| Compound | Symmetry | Functional | Result |
|---|---|---|---|
| SnGeSi<sub>2</sub>O<sub>8</sub> | P-1 | DFT-PBE | average electron effective mass 0.28 m0 |
| CoCu<sub>3</sub> | R-3m | DFT-PBEsol | unit-cell edge length a 2.489 angstrom; unit cell dimension c 24.78 angstrom; mass per unit volume 9.353 g/cc; average nearest-neighbor distance 2.489 angstrom; minimum atomic pair distance r<sub>min</sub> 2.489 angstrom |